Calculated properties

With PBEsol, we obtain for cubic ordered MgTe0.75Se0.25 (Pm-3m) (remark: doubtful: the cell and its end members may not have kept one structure) an E_mix (ref. MgSe and MgTe, both Fm-3m) of 37.52 meV/atom.